Calculated properties

compound & case & method & remark & result \\
\hline
O_i near the a-HfO$_{2}$/a-SiO$_{2}$ interface & amorphous SiO$_{2}$ side of interface 2, depth 0.7 Å, bound to 1 Hf and 1 Si in the 0 charge state, 2 Hf and 1 Si in the -2 state & HISS & one site in one model; the defect moves or rebonds away from this site; its depth differs with its charge; the same calculation in HSE06 missed its lab check & ε(0/-2) − E$_{VBM}$, a-HfO$_{2}$ 2.40 eV \\
an O vacancy near the interface of amorphous HfO2 on amorphous Al2O3 & 1.0 Å into the amorphous Al2O3 from interface 2, at a site bonded to 2 Al + 1 Hf & DFT-r2SCAN & one site in one model; not converged with the cell's size; a lower structure may be missing; the same calculation in HSE06 missed its lab check & ε(+2/0) − E$_{VBM}$, a-HfO$_{2}$ 3.02 eV \\